{"formula": "W(CO)6 on unpassivated NiAl(110)", "case": "not dissociated, surface concentration 1.08E14 cm-2", "xc": "r2SCAN+rVV10", "remark": "this method missed its lab check; at best metastable, as a reacted form is lower in r2SCAN+rVV10", "adsorption energy (negative if bound) [eV]": -0.96}
{"formula": "atomic H adsorbed on bare cubic TaN(100), distorted", "case": "coverage of 0.65 nm⁻²", "xc": "rev-vdW-DF2", "remark": "the same calculation in r2SCAN+rVV10 missed its lab check; distant slab atoms move, so it may depend on the cell's size; the thin slab distorts; the surface is metastable, as it has a lower form", "adsorption energy (negative if bound) [eV]": -2.89, "adsorption energy referenced to half a gas-phase H2 molecule [eV]": -0.45}
{"formula": "MoO2F adsorbed on Mo(110) with an O precoverage of 10.7 nm⁻²", "case": "cell cross-section 1.12 nm^2", "xc": "RPBE//rev-vdW-DF2", "remark": "the same calculation in rev-vdW-DF2 missed its lab check on clean surfaces; the layer rearranges into a higher form than its reference, and a lower one may exist; the layer has a lower arrangement that the search missed", "adsorption energy E_ads (negative = bound) [eV]": -2.43, "change in adsorption energy relative to the clean surface (positive = weaker binding) [eV]": 1.39}
{"formula": "Al(CH3)F2 adspecies on the Al termination of Al3Ti(110)", "xc": "optB88-vdW//rev-vdW-DF2", "remark": "the same calculation in rev-vdW-DF2 missed its lab check", "adsorption energy E_ads (negative = bound) [eV]": -1.87, "energy of formation from Al(s), CH4(g), HF(g) and H2(g) [eV]": -4.21}
{"formula": "hexafluorobutadiene adsorbed on bare Ru(0001)", "case": "coverage 0.99 per nm², intact", "xc": "r2SCAN+rVV10", "remark": "this method missed its lab check", "adsorption energy (negative if bound) [eV]": -3.10}
{"formula": "CH3F adsorbed on bare α-Al2O3(0001)", "case": "coverage 0.73 per nm², intact", "xc": "rev-vdW-DF2//r2SCAN+rVV10", "remark": "not checked against measurements", "adsorption energy (negative if bound) [eV]": -0.91}
{"formula": "NMe3 adsorbed on fluorinated monoclinic HfO2(-111), with 18.3 F per nm²", "case": "not dissociated, surface concentration 0.76E14 cm-2", "xc": "rev-vdW-DF2//r2SCAN+rVV10", "remark": "not checked against measurements; the surface is metastable, as it has a lower form; a bond of the surface opens", "adsorption energy (negative if bound) [eV]": -0.88}
{"formula": "CF2 on fluorinated monoclinic ZrO2(-111) with 18.0 F/nm²", "case": "not dissociated, surface concentration 0.75E14 cm-2", "xc": "RPBE-D3//r2SCAN+rVV10", "remark": "not checked against measurements; the surface is metastable, as it has a lower form", "adsorption energy (negative if bound) [eV]": -0.48}
{"formula": "Hf(OtBu)4 adsorbed on hydroxylated anatase TiO2(001), with 4.7 terminal OH per nm²", "case": "not dissociated, surface concentration 0.39E14 cm-2", "xc": "rev-vdW-DF2//r2SCAN+rVV10", "remark": "not checked against measurements; the real surface's reconstruction is left out; at best metastable, as a reacted form is lower in r2SCAN+rVV10", "adsorption energy (negative if bound) [eV]": -1.17}
{"formula": "hexafluoroacetylacetone (enol) adsorbed on a free sheet of graphene", "case": "not dissociated, surface concentration 0.77E14 cm-2", "xc": "RPBE-D3//r2SCAN+rVV10", "remark": "not checked against measurements", "adsorption energy (negative if bound) [eV]": -0.41}
{"formula": "HF on NH-covered TiN(111) (θ = 1 ML NH, next-layer N sites)", "case": "not dissociated, surface concentration 1.08E14 cm-2", "xc": "r2SCAN+rVV10", "remark": "not checked against measurements; an idealized termination", "adsorption energy (negative if bound) [eV]": -0.50}
{"formula": "CO on the Al-terminated (001) surface of θ-phase CuAl2", "xc": "RPBE//rev-vdW-DF2", "remark": "the same calculation in rev-vdW-DF2 missed its lab check", "adsorption energy E_ads (negative = bound) [eV]": -0.22, "formation energy E_f with respect to gaseous CH4, H2O and H2 [eV]": 2.50}